Simulation summary

Sr₂IrNi (R3m, #160) by PET-OMat-S (machine-learned potential) => elastic constant C11 94.31 GPa, elastic constant C12 36.75 GPa, elastic constant C13 0.12 GPa, elastic constant C33 0.04 GPa, elastic constant C44 0.00 GPa
Zn₃PbTe₄ (P4̄3m, #215) by MACE-MPA-0 (machine-learned potential) => elastic constant C11 35.10 GPa, elastic constant C12 25.90 GPa, elastic constant C44 -31.84 GPa
HfZr₃Ti₃Tl (P3m1, #156) by PET-OMAD-S (machine-learned potential) => elastic constant C11 109.2 GPa, elastic constant C12 115.9 GPa, elastic constant C13 65.54 GPa, elastic constant C33 167.4 GPa, elastic constant C44 26.86 GPa
YV₂O₆ (P3̄1m, #162) by PET-OMat-S (machine-learned potential) => elastic constant C11 228.3 GPa, elastic constant C12 190.8 GPa, elastic constant C13 103.5 GPa, elastic constant C33 188.8 GPa, elastic constant C44 56.46 GPa
AgCuIn₂ (P6̄m2, #187) by PET-OMat-S (machine-learned potential) => elastic constant C11 77.33 GPa, elastic constant C12 87.81 GPa, elastic constant C13 24.70 GPa, elastic constant C33 154.9 GPa, elastic constant C44 16.95 GPa
Li₂Cu₂O₃ (I4₁/amd, #141) by MACE-MPA-0 (machine-learned potential) => elastic constant C11 141.3 GPa, elastic constant C12 41.58 GPa, elastic constant C13 72.52 GPa, elastic constant C33 171.2 GPa, elastic constant C44 4.66 GPa
AgAuSn (F4̄3m, #216) by PET-OMat-S (machine-learned potential) => elastic constant C11 70.59 GPa, elastic constant C12 69.22 GPa, elastic constant C44 -3.91 GPa
Ni₃CuInBi (P6̄m2, #187) by PET-OMat-S (machine-learned potential) (remark: doubtful: the cell is unstable against strain in DFT) => elastic constant C11 65.58 GPa, elastic constant C12 219.6 GPa, elastic constant C13 53.14 GPa, elastic constant C33 205.6 GPa, elastic constant C44 0.97 GPa
Zr₈Pt (I4/mmm, #139) by PET-MAD-S 1.6 (machine-learned potential) => elastic constant C11 -4.76 GPa, elastic constant C12 179.1 GPa, elastic constant C13 75.10 GPa, elastic constant C33 113.1 GPa, elastic constant C44 39.97 GPa
BaCu₂GeS₄ (I4̄2m, #121) by MACE-MPA-0 (machine-learned potential) => elastic constant C11 69.90 GPa, elastic constant C12 70.80 GPa, elastic constant C13 41.78 GPa, elastic constant C33 49.97 GPa, elastic constant C44 20.50 GPa
SrLi₄Ge₃ (P4/mmm, #123) by SevenNet-0 (machine-learned potential) (remark: doubtful: it relaxed to a cell whose proportions differ from the given one's by over 8%) => elastic constant C11 59.19 GPa, elastic constant C12 7.47 GPa, elastic constant C13 20.21 GPa, elastic constant C33 42.49 GPa, elastic constant C44 -1.96 GPa
Mn8Cr (I4/mmm) by PET-OMat-S (machine-learned potential) => elastic constant C11 -11.15 GPa, elastic constant C12 221.1 GPa, elastic constant C13 88.67 GPa, elastic constant C33 120.0 GPa, elastic constant C44 112.6 GPa
AlBNAs (P3m1) by PET-MAD-S 1.6 (machine-learned potential) => elastic constant C11 130.5 GPa, elastic constant C12 179.9 GPa, elastic constant C13 17.12 GPa, elastic constant C33 99.69 GPa, elastic constant C44 -85.63 GPa
IrNi3SiGe (P-6m2) by PET-OMat-S (machine-learned potential) => elastic constant C11 222.4 GPa, elastic constant C12 293.4 GPa, elastic constant C13 128.6 GPa, elastic constant C33 268.9 GPa, elastic constant C44 9.65 GPa
TaAg₅ (P4/mmm, #123) by EAM (force field) => elastic constant C11 215.9 GPa, elastic constant C12 49.45 GPa, elastic constant C13 88.13 GPa, elastic constant C33 125.8 GPa, elastic constant C44 41.29 GPa
CoPtAs (P4/nmm, #129) by MACE-MPA-0 (machine-learned potential) (remark: doubtful: the cell is unstable against strain in DFT) => elastic constant C11 260.0 GPa, elastic constant C12 143.7 GPa, elastic constant C13 179.9 GPa, elastic constant C33 293.7 GPa, elastic constant C44 -143.9 GPa